When Bi3NaS5 [C2/m] is calculated with r²SCAN+rVV10, the atomic volume is 25 Å³/atom.